Computed values

Task: estimate the AM05 result for ordered Si2.5Ge0.5N4 (Cc, monoclinic) (strained +6.75% in shear between [001] and [010]).
Answer: CBM effective mass 0.53 m_0

Q: What does optB88-vdW give for HfGe3O8 (P2)?
A: The CBM effective mass is 0.33 m_0.

Q: What does r²SCAN give for K5Sr2Bi3 (I4/mmm, tetragonal)?
A: The CBM effective mass is 0.13 m_0.

Task: estimate the GGA-PBEsol result for ordered Ge0.2Si0.8C (I-4, tetragonal) (remark: doubtful).
Answer: CBM effective mass 0.29 m_0

Task: estimate the GGA-PBE result for GeSi2N4 (Pm, monoclinic) ([001] axis strained by -3%, remaining dimensions unchanged).
Answer: CBM effective mass 0.41 m_0

Task: estimate the r2SCAN+rVV10 result for ordered In1.5Ga0.5O3 (R3, rhombohedral).
Answer: CBM effective mass 0.19 m_0

Q: What does PBE+rVV10L give for ZrPtS4 (P2/m) (-4.5% biaxial strain in the (100) plane, other dimensions held) (remark: doubtful: the gap is so narrow that the bands may be inverted)?
A: The CBM effective mass is 0.59 m_0.

Q: What does DFT-LDA give for ordered InGa0.5Al0.5O3 (R3, rhombohedral)?
A: The CBM effective mass is 0.23 m_0.

Q: What does GGA-PBEsol give for Li4PH (I41/a, tetragonal)?
A: The CBM effective mass is 0.33 m_0.

Q: What does GGA-PBEsol give for a two-dimensional (2D) nanosheet of In3AlGa2Se6?
A: The CBM effective mass is 0.17 m_0.

Q: What does PBE+D3 give for monoclinic Ag2CO3 (strained +2.4% in shear between [100] and [010])?
A: The CBM effective mass is 0.74 m_0.

Q: What does PBE+D3 give for ordered Li4Si0.5Ge0.5O4 (Amm2, orthorhombic) (+1% uniaxial strain parallel to [010])?
A: The CBM effective mass is 0.63 m_0.

Task: estimate the PBE+D3(BJ) result for WMoSe3Te (P3m1) (-3.6% biaxial strain in the (0001) plane).
Answer: CBM effective mass 0.43 m_0

Task: estimate the MS2 result for B1 KF (at p = 4 GPa).
Answer: CBM effective mass 0.53 m_0

Task: estimate the DFT-LDA result for Sr3MgPtO6 (R-3c, rhombohedral) (+1.6% uniaxial strain parallel to [1-100]) (remark: doubtful).
Answer: CBM effective mass 4.18 m_0

Task: estimate the DFT-LDA result for orthorhombic LaTaO4 ((001) plane strained biaxially by +1.5%).
Answer: CBM effective mass 1.01 m_0

Task: estimate the GGA-PBEsol result for TiSi6C7 (R3m, rhombohedral) (+1.5% biaxial strain in (0001), no Poisson relaxation).
Answer: CBM effective mass 1.02 m_0

Q: What does PBE+D3(BJ) give for Ge5SiN8 (Pm) (at 20 GPa)?
A: The CBM effective mass is 0.33 m_0.

Task: estimate the GGA-PBE result for ordered Cd0.5Mg0.5S0.5Se0.5 (P3m1, trigonal) (+0.5% uniaxial strain parallel to [1-100]).
Answer: CBM effective mass 0.16 m_0

Q: What does rev-vdW-DF2 give for Sr2TiSnO6 (P4/m, tetragonal)?
A: The CBM effective mass is 0.43 m_0.

Task: estimate the GGA-PBEsol result for K2Sn2O3 (I213) (+1.6% biaxial strain in the (111) plane) (remark: doubtful).
Answer: CBM effective mass 0.71 m_0

Q: What does DFT-LDA give for Ge2SSe (Pmn21) (+3% biaxial strain in the (010) plane)?
A: The CBM effective mass is 0.26 m_0.

Task: estimate the GGA-PBE result for a two-dimensional (2D) nanosheet of GeBi2Te4.
Answer: CBM effective mass 0.11 m_0

Task: estimate the PBE+D3(BJ) result for W3MoSe8 (Imm2) (-0.5% biaxial strain in the (001) plane) (remark: doubtful).
Answer: CBM effective mass 0.47 m_0